Simulation summary

Crystal  Symmetry  Functional  Result
La$_2$PdGa$_{12}$  P4/nbm  r2SCAN  Pd quadrupolar coupling magnitude 8.14 MHz; max. NQR freq. (Pd) 2.44 MHz
Sr$_2$InN  Cmcm  r2SCAN+rVV10  N quadrupolar coupling magnitude 0.616 MHz; max. NQR freq. (N) 0.575 MHz
LaMnGaO$_5$  Pbam  r2SCAN+U  Mn quadrupolar coupling magnitude 21.6 MHz; max. NQR freq. (Mn) 6.39 MHz; electric field gradient V$_{zz}$ at Ga 6.73 ×10²¹ V/m²; asymmetry parameter η of the Ga EFG tensor 0.21; Ga quadrupolar coupling magnitude 27.8 MHz; max. NQR freq. (Ga) 14.0 MHz
Zr$_3$Mn$_2$Cu  P4/mmm  r2SCAN  Cu quadrupolar coupling magnitude 5.67 MHz; max. NQR freq. (Cu) 2.83 MHz
CsBaAcBr$_6$  P$\bar{3}$1c  r2SCAN+rVV10  Br quadrupolar coupling magnitude 33.3 MHz; max. NQR freq. (Br) 18.5 MHz
CoV$_2$O$_6$·2H$_2$O  Pnma  r2SCAN+U  V quadrupolar coupling magnitude 5.04 MHz; max. NQR freq. (V) 1.07 MHz
LaMg$_2$InGe  I4mm  r2SCAN  Mg quadrupolar coupling magnitude 2.42 MHz; max. NQR freq. (Mg) 0.712 MHz; electric field gradient V$_{zz}$ at In 4.55 ×10²¹ V/m²; asymmetry parameter η of the In EFG tensor 0.00; In quadrupolar coupling magnitude 84.9 MHz; max. NQR freq. (In) 14.2 MHz
TiPd$_6$Cu$_2$  C2/m  r2SCAN  Cu quadrupolar coupling magnitude 11.1 MHz; max. NQR freq. (Cu) 5.61 MHz
Y2HfAlN  P4/mmm  r2SCAN  N quadrupolar coupling magnitude 0.845 MHz; max. NQR freq. (N) 0.633 MHz
niobium oxydiiodide  C2  r2SCAN+rVV10  O quadrupolar coupling magnitude 1.56 MHz; max. NQR freq. (O) 0.467 MHz
Sc$_2$Pd$_3$Cu$_2$  C2/m  r2SCAN  Cu quadrupolar coupling magnitude 7.09 MHz; max. NQR freq. (Cu) 3.71 MHz
Ba$_2$GaAsTe$_5$  Cmc2$_1$  r2SCAN+rVV10  As quadrupolar coupling magnitude 55.7 MHz; max. NQR freq. (As) 29.1 MHz
La2MgVO6  P21/c  r2SCAN+U  Mg quadrupolar coupling magnitude 1.55 MHz; max. NQR freq. (Mg) 0.440 MHz; electric field gradient V$_{zz}$ at V 5.71 ×10²¹ V/m²; asymmetry parameter η of the V EFG tensor 0.13; V quadrupolar coupling magnitude 7.18 MHz; max. NQR freq. (V) 1.54 MHz
VPdPt  Cmcm  r2SCAN  Pd quadrupolar coupling magnitude 67.2 MHz; max. NQR freq. (Pd) 20.1 MHz
BiMgGa$_2$O$_6$  C2/c  r2SCAN  Mg quadrupolar coupling magnitude 5.92 MHz; max. NQR freq. (Mg) 1.58 MHz; electric field gradient V$_{zz}$ at Ga -3.68 ×10²¹ V/m²; asymmetry parameter η of the Ga EFG tensor 0.87; Ga quadrupolar coupling magnitude 15.2 MHz; max. NQR freq. (Ga) 8.50 MHz
ScCrRu4Ga2  P4/mmm  r2SCAN  Cr quadrupolar coupling magnitude 0.321 MHz; max. NQR freq. (Cr) 0.160 MHz; electric field gradient V$_{zz}$ at Ru -2.12 ×10²¹ V/m²; asymmetry parameter η of the Ru EFG tensor 0.88; Ru quadrupolar coupling magnitude 23.5 MHz; max. NQR freq. (Ru) 6.35 MHz